r²SCAN+rVV10 gives CaB2C6 (Amm2, #38) a bulk elastic modulus of 142 GPa.
DFT (r2SCAN) predicts that CuLa2Si (Amm2, #38) has a bulk elastic modulus of 52 GPa.
DFT (r2SCAN) gives Ti3CBi (Pm-3m, #221) a bulk elastic modulus of 133 GPa.
DFT (r2SCAN) gives Mo3Ti5 (C2/m, #12) a bulk elastic modulus of 148 GPa.
r²SCAN+rVV10 gives Y4O4S3 (Amm2, #38) a bulk elastic modulus of 105 GPa.
DFT (r2SCAN) predicts that Li3Mn2P4O14 (P1, #1) has a bulk elastic modulus of 72 GPa.
r²SCAN+rVV10 predicts that ordered CdTe0.25Se0.75 (I-42m, #121) has a bulk elastic modulus of 51 GPa.
DFT (r2SCAN) predicts that Ag2O3 (Fdd2) has a bulk elastic modulus of 95 GPa.
DFT (r2SCAN) predicts that Ti5La4Si4O22 (C2/m, #12) has a bulk elastic modulus of 161 GPa.
DFT-PBEsol predicts that Ga2Y4O (P21/m, #11) has a bulk elastic modulus of 62 GPa.
r²SCAN+rVV10 predicts that BiMgK (P4/nmm, #129) has a bulk elastic modulus of 24 GPa.
r²SCAN+rVV10 predicts that YPdF6 (P-1) has a bulk elastic modulus of 33 GPa.
DFT (r2SCAN) gives B31 RhGe a bulk elastic modulus of 169 GPa.
r²SCAN+rVV10 predicts that barite-type SrSO4 has a bulk elastic modulus of 72 GPa. In the lab, it shows a bulk modulus of 81.9 GPa (celestite).
r²SCAN+U gives Fe2Cu3CaSb2O12 (Pn-3, #201) a bulk elastic modulus of 203 GPa.
DFT (r2SCAN) gives IrFe3Sc2 (P63/mmc, #194) a bulk elastic modulus of 128 GPa.